Computed values

According to r2SCAN, BiGa₅Sr₅ [P6̄m2, #187] has a reflectance (450 nm) of 53 %, a reflectance (550 nm) of 50 %, a reflectance (633 nm) of 57 % and a reflectance (650 nm) of 57 %. At the r2SCAN level, V2Fe3Si [P63/mmc] shows a mean Bader charge (V) of 0.97 e, a mean Bader charge (Fe) of -0.45 e and a mean Bader charge (Si) of -0.59 e. According to r2SCAN, Ti2SnN [R3m] has a mean interband ε2 from 800 to 2500 nm of 35. At the r2SCAN level, Nb₂Pt₃ [Immm, #71] shows a shear modulus of 109 GPa, a Young's modulus of 285 GPa, a Poisson ratio of 0.31, a density of 16 g/cm³, a hydrostatic bulk modulus of 251 GPa and a universal anisotropy index of 0.74. At the r2SCAN level, CaRh₄Sn₂Y [P6̄m2, #187] shows an electrons per atom (filled shells, Sn 5p) of 2.7 and a band centre from the Fermi level (filled shells, Sn 5p) of -3.38 eV. According to HSE06, Cl₁₂PdRb₄Sb [P4/mmm, #123] has a sizes of the largest moments within atomic spheres (Sb) of 0.19 μB. At the r2SCAN level, Ba₂GaO₅Y [P2₁/c, #14] shows an electrons per atom (filled shells, Ba 5p) of 5.9, a band centre from the valence band top (filled shells, Ba 5p) of -10.59 eV, an electrons per atom (filled shells, Y 4d) of 1.3, a band centre from the valence band top (filled shells, Y 4d) of -1.78 eV, an electrons per atom (filled shells, Ga 4s) of 0.5 and a band centre from the valence band top (filled shells, Ga 4s) of -4.71 eV. According to r2SCAN, CuInF6 [R-3] has a mean Bader basin volume (Cu) of 6.9 Å³, a mean Bader basin volume (In) of 11.1 Å³ and a mean Bader basin volume (F) of 13.6 Å³. At the r2SCAN+U+rVV10 level, Br₆Cs₂MoRb [Fm3̄m, #225] shows a volume of 38.2 Å³ per atom. At the r2SCAN level, CeRhSn₂ [Cmcm, #63] shows a nearest neighbours (Rh–Sn) of 2.63 Å, a nearest neighbours (Ce–Sn) of 3.22 Å and a nearest neighbours (Ce–Rh) of 3.41 Å. At the r2SCAN level, Nb₁₃Ti₃ [Amm2, #38] shows a states at the Fermi level per eV per atom of its element (Ti 3d) of 1.84 and a states at the Fermi level per eV per atom of its element (Nb 4d) of 1.17. According to r2SCAN, Ti6CN5 [C2/m] has a field gradient Vzz (C) of -0.18 ×10²¹ V/m² and a field gradient's asymmetry (C) of 0.23. At the r2SCAN+U level, diplutonium trioxide [Ia3̄, #206] shows an other spins edge below the valence band top of 3.11 eV and an other spins edge above the conduction band bottom of 0.24 eV. According to r2SCAN+U, Ag₂MnO₆Pu [P1̄, #2] has a calculated band gap of 0.32 eV. At the r2SCAN level, Al₃Fe₈Nb [P3m1, #156] shows an electrons per atom (filled shells, Nb 4d) of 4.4, a band centre from the Fermi level (filled shells, Nb 4d) of -2.63 eV, an electrons per atom (filled shells, Fe 3d) of 6.8, a band centre from the Fermi level (filled shells, Fe 3d) of -2.46 eV, an electrons per atom (filled shells, Al 3p) of 2.5 and a band centre from the Fermi level (filled shells, Al 3p) of -3.81 eV. At the r2SCAN level, Cu5SiSb [P4/mmm] shows a calculated band gap with spin-orbit coupling of 0.00 eV. According to r2SCAN, AlIn₃Na₄Se₈ [R3̄m, #166] has a field gradient Vzz (In) of 1.20 ×10²¹ V/m², a field gradient's asymmetry (In) of 0.29, a quadrupole coupling size (In) of 22.5 MHz, a highest NQR line (In) of 3.72 MHz, a field gradient Vzz (Al) of 0.121 ×10²¹ V/m² and a field gradient's asymmetry (Al) of 0.00. At the r2SCAN level, C₄IrSc₃ [C2/m, #12] shows a resistivity times mean free path along worst axis of 98.2 ×10⁻¹⁶ Ω m². According to r2SCAN, AgBa₆In₂N [P2₁/c, #14] has a states at the Fermi level of 0.42 per eV per atom. At the r2SCAN+rVV10 level, AmAt₃ [R3̄, #148] shows a net moment of 1.50 μB per atom. At the r2SCAN level, Au₈InMg₂ [Immm, #71] shows an interband ε2 (3 eV) of 6.0 and an interband ε2 (5 eV) of 4.1. According to r2SCAN, Cu5Te2S2 [C2/m] has a density of 6.02 g/cm³. At the r2SCAN level, Ni₃PtSi₄Zr₂ [P4̄m2, #115] shows a nearest neighbours (Ni–Si) of 2.20 Å, a nearest neighbours (Pt–Si) of 2.37 Å and a nearest neighbours (Zr–Si) of 2.95 Å. At the r2SCAN level, BiGeO₆Sb [P312, #149] shows a mean Bader charge (Bi) of 2.12 e, a mean Bader charge (Ge) of 2.53 e, a mean Bader charge (Sb) of 3.06 e and a mean Bader charge (O) of -1.28 e. According to r2SCAN+U, quadruple perovskite PrCu3Mn4O12 [Im-3] has an energy of formation of -1.84 eV per atom. According to r2SCAN+rVV10, Cs₂I₅PaSe [I4mm, #107] has an energy of formation of -1.47 eV per atom. According to r2SCAN, O₈Se₂SrTl₂ [R3̄m, #166] has a mean Bader charge (Tl) of 0.85 e, a mean Bader charge (Sr) of 1.72 e, a mean Bader charge (Se) of 2.94 e and a mean Bader charge (O) of -1.16 e. At the r2SCAN level, B₂CoCr₂ [P4/mbm, #127] shows a net moment of 0.93 μB per atom. At the r2SCAN level, Al₃FeHf₂Ir₂Zr [Cm, #8] shows a states at the Fermi level of 0.48 per eV per atom. At the r2SCAN level, FeNi₃ [Cmmm, #65] shows a plasma frequency of 6.88 eV, a rms Fermi velocity of 5.00 ×10⁵ m/s, a resistivity times mean free path of 6.62 ×10⁻¹⁶ Ω m², a lowest plasma frequency of 6.57 eV, a highest plasma frequency of 7.40 eV and a resistivity times mean free path along best axis of 5.00 ×10⁻¹⁶ Ω m². According to r2SCAN, Mn₂NiP [I4̄, #82] has a states at the Fermi level per eV per atom of its element (Mn 3d) of 0.40, a states at the Fermi level per eV per atom of its element (Ni 3d) of 0.33 and a states at the Fermi level per eV per atom of its element (P 3p) of 0.18. According to r2SCAN+rVV10, AsCaCdPSr [Cmc2₁, #36] has a field gradient Vzz (Sr) of 3.22 ×10²¹ V/m², a field gradient's asymmetry (Sr) of 0.21, a quadrupole coupling size (Sr) of 23.7 MHz, a highest NQR line (Sr) of 3.94 MHz, a field gradient Vzz (Ca) of 1.49 ×10²¹ V/m² and a field gradient's asymmetry (Ca) of 0.42.